* Zr3Co8In [P3m1], FM state: PBEsol electronic DOS in a window of about ±0.4 eV centered on the Fermi energy 1.264 states/eV per atom, degree of spin polarisation around EF -23.58 %, largest on-site spin moment 0.763 μB
* Li3BiS4 [I4/mmm]: vdW-DF3-opt1 electronic DOS in a window of about ±0.2 eV centered on the Fermi energy 0.750 states/eV per atom
* Ta3AgAu [Fmm2], ordered variant in Fmm2: HSE06 (remark: doubtful: it includes the strain energy of another functional's geometry) ΔHf -0.02 eV atom⁻¹
* hexagonal lanthanum(III) oxide [P-3m1], strained +4.5% in shear between [1-100] and [0001]: optB88-vdW theoretical Eg (direct) 3.942 eV; vs experimental value: La2O3 (C-form, Ia-3): optical gap = 5.6 eV (film, onset of strong absorption, UV absorption edge)
* Rb2Ag2HfSe4 [C222], on the lattice of Rb2Ag2HfS4: MACE-MPA-0 (machine-learned potential) modulus of rigidity (Hill average) 11.22 GPa, E_Hill 29.26 GPa, ν (Hill average) 0.304, longitudinal sound speed in the polycrystalline material 2.667 km s⁻¹, isotropic aggregate VS 1.415 km s⁻¹, θD from elastic constants 153.2 K
* La2Pd2Cd [P4/mbm]: OFR2 (remark: doubtful: it includes the strain energy of another functional's geometry) ΔHf -0.76 eV atom⁻¹
* FeSnPb [Ima2], FM state: r²SCAN theoretical energy gap 0.00 eV
* Si2CN4 [Aea2], uniaxially strained by +1% along [010]: r²SCAN+rVV10 atomic volume 13.1 A^3/atom
* Nb3BC3 [Imm2]: PET-OMat-S (machine-learned potential) (remark: without LO-TO splitting) ω_max(Γ) 746 cm^-1
* YLuAu6 [Pmm2]: r²SCAN longest Y–X distance (X = first-shell neighbor) 3.066 angstrom
* LaFeSi3 [I4mm], uniaxially strained by -3% along [110]: MS-PBEl electronic DOS in a window of about ±0.2 eV centered on the Fermi energy 0.438 states/eV per atom, strain energy per atom 9.261 meV/atom, tension-positive uniaxial stress -6.015 GPa
* C4H4N8 [P21/c], external pressure of 1 GPa: HSE06+D3 theoretical energy gap 3.48 eV